PBE0-D3(BJ) run on gas-phase reaction SnCl2(OH2) → SnCl2 + H2O (remark: not checked against measurements) finished: bond dissociation enthalpy at 298 K = 63.6 kJ/mol, ΔS_rxn at 298 K and 1 bar = 133 J/(mol K)
r2SCAN+rVV10 with HSE06 band edges run on α-SnO in P4/nmm, Al on Sn's site (remark: this method missed its lab check) finished: upper limit of the stable charge-state range = 1 e, minimum stable charge state = 0.00 e
r2SCAN+rVV10 run on bare W(110) slab, reaction Ru(tmm)(CO)3 → Ru(tmm)(CO)2* + CO* (Ru(tmm)(CO)3 = tricarbonyl(trimethylenemethane)ruthenium), 1.13 nm² surface unit cell (remark: not checked against measurements) finished: reaction energy to the adsorbed products relative to the separated reactants (annealed surface) = -6.37 eV
PBEsol ΔSCF on r2SCAN+rVV10 geometries run on aminated (001) surface of monoclinic HfO2 with 3.8 bridging NH2 and 3.8 bridging OH groups per nm², Hf atom (in Cl3Hf; bonded to 3 Cl, and to N and 2 O of the surface) of the adsorbed product of the step N-H* + HfCl4 → N-HfCl3* + HCl, adsorbed at an areal density of 0.95/nm² (remark: its lab check passed, but had no case like this; the surface is metastable, as it has a lower form; its calibration, in a metal, may not carry over; the product may have lower forms; less sure for a transition metal in a compound) finished: hafnium 4f7/2 ionisation energy referred to the adsorbate-free surface's vacuum level after calibration against a single measured line = 20.56 eV
ωB97M-V//ωB97X-D3(BJ) run on gas-phase reaction MoOF4 + Si(OH)(CH3)(OSiH3)2 → MoO(OSi(CH3)(OSiH3)2)F3 + HF, second reactant: a molecular model of a silanol beside a methyl; surface modeled: a low-k organosilicate (remark: not checked against measurements; the new group bends back onto the metal, which a surface may not allow) finished: ΔH_r(T = 298 K) = -20.0 kJ/mol, Gibbs free energy of reaction at 100 °C and 1 bar = 1.2 kJ/mol, Gibbs free energy of reaction at 200 °C and 1 bar = 6.9 kJ/mol, Gibbs free energy of reaction at 300 °C and 1 bar = 12.3 kJ/mol, Gibbs free energy of reaction at 400 °C and 1 bar = 17.7 kJ/mol
RPA+rSE@PBEsol//r2SCAN+rVV10 run on ZnEt2 adsorbed on bare monoclinic ZrO2(-111), molecular adsorption, coverage 0.75 nm⁻² (remark: not checked against measurements) finished: adsorption energy E_ads (negative = exothermic) = -1.63 eV
B3LYP-D4/C-PCM with no outer waters run on [Bi(C6H5N3)(H2O)8]³⁺(aq), tricapped trigonal prismatic, singlet, ligand bound by 1 ring N, protonated at ring N; ligand, in any protonation state: benzotriazole finished: O-H bond distance (most positive H) = 0.972 Å, zero-point vibrational energy (ZPVE) = 796.5 kJ/mol, coordination number of bismuth = 9
vdW-DF2 run on BiPh3 adsorbed on bare Cu(111), coverage 0.67 per nm², intact (remark: the same calculation in r2SCAN+rVV10 missed its lab check; at best metastable, as a reacted form is lower in r2SCAN+rVV10) finished: adsorption energy E_ads (negative = exothermic) = -0.92 eV
rev-vdW-DF2 run on solid-phase Ga(C4H11N)H3 (with C4H11N given by the SMILES CC(C)(C)N), crystal of discrete molecules packed in Pnma, primitive cell of 4 f.u. finished: calculated density = 1.299 g/cc, smallest unit cell dimension = 5.851 Å, second-shortest cell length = 7.802 Å, length of the longest crystallographic axis = 16.339 Å
LC-ωPBE-D3(BJ)/SMD//B3LYP-D4 run on Si-O cleavage by OH⁻(aq) in a borosilicate glass model (cluster: SiF3-OB(OH)3⁻), with 3 extra explicit water molecules and 1 M etchant, via an associative route (remark: this method missed its lab check; continuum solvation is poor at so high a charge) finished: effective activation Gibbs energy at 25 °C (maximum rise above the lowest preceding minimum, reactants included) = 57.0 kJ/mol, log10 k (Eyring, per bond, k in s⁻¹, 25 °C, 1 M etchant) = 2.8
RPBE-D3//r2SCAN+rVV10 run on hydroxylated anatase TiO2(001) (4.7 terminal OH per nm²) with adsorbed B2H6, molecular adsorption, coverage 0.78 nm⁻² (remark: not checked against measurements; the real surface's reconstruction is left out) finished: adsorption energy E_ads (negative = exothermic) = -0.35 eV
r2SCAN on r2SCAN+rVV10 geometries run on Ru(0001) (clean surface), surface Ru atom (bonded to 9 Ru, and to C and O of the adsorbate; 0.1 Å above the adsorbate-free surface's top heavy atom) beside intact adsorbed butanal, adsorbed at an areal density of 0.99/nm² finished: Ru Bader charge (ground state) = 0.13 e, atoms-in-molecules (AIM) charge on Ru with the core vacancy present and its charge counted = -0.16 e